With DFT-r2SCAN, we obtain for Ni4Au2CuAgPb8 (C2/m) (at 1 GPa) a volume of 21.0 Å³ per atom.

With DFT-PBEsol, we obtain for MgMnSn2O6 (R3, no. 146) a volume of 11.6 Å³ per atom.

Calculations on K2VBr6 (Fm-3m) (spins alternating (001) planes) with vdW-DF-cx (remark: doubtful: it includes the strain energy of another functional's geometry) yield an energy relative to the ferromagnetic start of 28.99 meV per V atom.

Calculations on Sr4SbAsBr2 (P21/m, no. 11) with DFT-PBEsol (remark: doubtful) yield a mean electron mass of 0.23 electron masses.

Calculations on MgZn3S2Se2 (Cmm2) with DFT-PBEsol yield a density of 4.250 g/cm³, a mean distance to the nearest neighbour of 2.380 Å, a lattice constant a of 7.852 Å, a lattice constant b of 7.910 Å, a lattice constant c of 5.568 Å and a mean distance from the Mg site to its 4 nearest neighbours of 2.480 Å.

Calculations on SrCaSn2O6 (P4/mmm, no. 123) with rigid-ion Morse (force field) yield a volume of 13.2 Å³ per atom.

Calculations on ZnAl2SnO6 (R3, no. 146) (R3 order with 100% unlike pairs) with DFT-r2SCAN yield a volume of 9.7 Å³ per atom.

With WC, we obtain for Ti3VO8 (Immm, no. 71) a net moment of 0.08 μB per atom.

With PET-OMat-S (machine-learned potential), we obtain for PdAuSb4 (P4/mmm, no. 123) an energy of formation of -0.10 eV per atom.

Calculations on BaLa2Ir (R-3m, no. 166) (-1% biaxial strain in the (0001) plane) with TM yield a volume of 38.8 Å³ per atom.

With r²SCAN-L, we obtain for Mg2Hf2SbAs (Cmcm, no. 63) (-0.5% biaxial strain in the (001) plane) a density of states within about 0.4 eV of the Fermi level of 0.427 states/eV per atom.

Calculations on W2B3 (Imm2, no. 44) (-0.5% biaxial strain in the (100) plane) with DFT-r2SCAN yield a volume of 9.7 Å³ per atom.